Simulation summary

compound; system; method; remark; min. Cu-Cu bond distance [angstrom]; maximum Cu–Cu bond length [angstrom]; d(Cu–I_ads) [angstrom]
bare Cu(111); "surface Cu atom (bonded to 9 Cu, and to I of the adsorbate; level with the adsorbate-free surface's top heavy atom; one of 5 alike) beside reacted SiH2I2 (split into H2ISi (on Cu) and I (on Cu)), coverage 1.14 per nm²"; r2SCAN+rVV10; other products may be lower; 2.50; 2.59; 2.67